N bound to the Si vacancy in Mo$_3$Si (trimolybdenum silicide) in Pm-3n (N coordinated to 4 Mo, one Mo atom shifted from its own site onto the Si sublattice) was studied in DFT (r2SCAN), where its ħω_min of the three N normal modes (frozen host) equals 48 meV, its second-lowest of the three local vibrational mode energies of N (host atoms fixed) equals 60 meV and its energy of the highest of the three local vibrational modes of N in a frozen host lattice equals 83 meV.